## adlayer of tmm on Ru(0001), 1.02 nm² cell, tmm: trimethylenemethane
RPBE//rev-vdW-DF2 results
remark: a forced packing, past saturation; lies above a mixture of thinner and denser layers in rev-vdW-DF2
integral formation energy per adsorbate at 4.9 nm⁻², CH$_{4}$(g)/H$_{2}$(g) references: 5.64 eV

## an adlayer of HCOO on W(110), 1.14 nm² cell
rev-vdW-DF2 results
average formation energy per adsorbate at a coverage of 0.9 nm⁻², relative to gas-phase H$_{2}$O, CH$_{4}$ and H$_{2}$: -0.20 eV
average formation energy per adsorbate at a coverage of 7.0 nm⁻², relative to gas-phase H$_{2}$O, CH$_{4}$ and H$_{2}$: -0.27 eV
average formation energy per adsorbate at a coverage of 7.9 nm⁻², relative to gas-phase H$_{2}$O, CH$_{4}$ and H$_{2}$: 0.03 eV
average formation energy per adsorbate at a coverage of 8.8 nm⁻², relative to gas-phase H$_{2}$O, CH$_{4}$ and H$_{2}$: 0.29 eV

## layer of adsorbed cyclopentadienyl (Cp) on the Al-terminated (110) surface of Al$_{3}$Ti, cell cross-section 1.87 nm^2
optB88-vdW//rev-vdW-DF2 results
remark: not checked against measurements
integral formation energy per adsorbate at 3.7 nm⁻², CH$_{4}$(g)/H$_{2}$(g) references: 5.33 eV
integral formation energy per adsorbate at 4.3 nm⁻², CH$_{4}$(g)/H$_{2}$(g) references: 5.36 eV
integral formation energy per adsorbate at 5.4 nm⁻², CH$_{4}$(g)/H$_{2}$(g) references: 5.89 eV

## CH adlayer on the Co/Si-terminated CoSi$_{2}$(110) surface, cell cross-section 1.21 nm^2
rev-vdW-DF2 results
remark: not checked against measurements; the surface itself rearranges; lies above a mixture of thinner and denser layers in rev-vdW-DF2
integral formation energy per adsorbate at 7.4 nm⁻², CH$_{4}$(g)/H$_{2}$(g) references: 1.35 eV